{"formula": "amorphous In-Zn oxide (In:Zn = 1:3)", "case": "O atom (bonded to 1 In and 3 Zn; 3.35 Å from the defect) at an O vacancy (charge 0; the missing O was bonded to 1 In and 3 Zn; nearest metals Zn at 1.6 Å, Zn at 1.8 Å, In at 1.9 Å, Zn at 3.1 Å and Zn at 3.2 Å)", "xc": "HSE06 on r2SCAN geometries", "remark": "such values missed their lab check; a learned potential made the glass; it may ionize in a larger cell", "C_Q(¹⁷O) [MHz]": 1.54}
{"formula": "the reaction acac* + H2O* → Hacac* + OH* on Pt(111)", "case": "Hacac: acetylacetone (enol), acac: acetylacetonate", "xc": "RPBE//rev-vdW-DF2", "remark": "not checked against measurements", "reaction energy for separately adsorbed reactants and products [eV]": 0.51}
{"formula": "a-InGaZnO₄", "case": "O atom (neighbours Ga at 1.85 Å (which has 3 O), Zn at 1.92 Å (5 O), In at 2.14 Å (5 O), Zn at 2.16 Å (4 O); 2.58 Å from the defect) at an O vacancy (charge +1; the missing O was bonded to 1 In, 1 Ga and 2 Zn; nearest metals Ga at 1.8 Å, Zn at 2.1 Å, Zn at 2.1 Å, In at 2.7 Å and In at 3.2 Å)", "xc": "LAK on r2SCAN geometries", "remark": "a learned potential made the glass; this form is never the stable one in HSE06", "s contribution to the local spin moment in the PAW sphere [electrons]": 0.005, "p component of the local spin magnetization in the PAW sphere [electrons]": 0.047}
{"formula": "wurtzite AlN", "sg": "P63mc", "case": "Si on N's site", "xc": "HSE06 hybrid DFT", "remark": "a further charge may be stable; not checked against measurements", "highest stable charge q [e]": 5, "lowest stable charge state q [e]": -1}
{"formula": "isolated Fe⁰–Rh⁰ atom pair", "case": "most stable electronic state found within the spin-unrestricted approach", "xc": "scalar-relativistic MP2", "remark": "less sure, as one determinant describes the pair poorly; unlike r2SCAN's", "twice the total spin projection (2S_z) at 1.5 Å": 1}
{"formula": "4H-carborundum", "case": "Cr_Si, 4H polytype, charge +1, spin 1/2, on the hexagonal site of Si, about C1 symmetry, nucleus: Si with 4 C at 1.88 to 1.90 Å, 3.1 Å from the atom with the most spin, mean of 2 alike", "xc": "DD-PBE0 on HSE06 geometries", "remark": "the isotropic part lacks core polarization", "isotropic ²⁹Si hyperfine parameter A_iso [MHz]": -29.7, "axial component b of the ²⁹Si hyperfine tensor (A∥ = a + 2b) [MHz]": -2.32}
{"formula": "dysprosium sesquioxide", "sg": "Ia3̄", "case": "Mg_Dy, Wyckoff 8a site, 6-fold coordinated by O, mean neighbour distance 2.28 Å", "xc": "DD-RSH-CAM", "remark": "the host's gap may be too wide; this method missed its lab check; 4f levels left out", "(3+/2+) defect level above the top of the valence band [eV]": 1.16, "(3+/2+) defect level below the bottom of the conduction band [eV]": 5.58, "(2+/+) defect level above the top of the valence band [eV]": 1.57, "(2+/+) defect level below the bottom of the conduction band [eV]": 5.17, "(+/-) defect level above the top of the valence band [eV]": 1.94, "(+/-) defect level below the bottom of the conduction band [eV]": 4.80}
{"formula": "acidic Si–O hydrolysis (cluster: Si(OH)₂F-OSiH₃, model for: SiO₂, etchant: aq. H₃O⁺)", "case": "no further explicit waters, etchant at 1 mol/L, associative path", "xc": "r2SCAN-D4/SMD//B3LYP-D4", "remark": "this method missed its lab check; the change with temperature is unreliable; with so few waters the separated reactants lie too high, so the etchant seems too reactive", "common logarithm of the transition-state theory (TST) rate per bond per second in 1 molar etchant at 80 °C": -0.8, "common logarithm of the transition-state theory (TST) rate per bond per second in 1 molar etchant at 160 °C": 0.5}